AlB₂O₆Sb (C2) was studied in DFT-r2SCAN, where its quadrupole coupling of ¹²¹Sb equals 16.68 mm/s.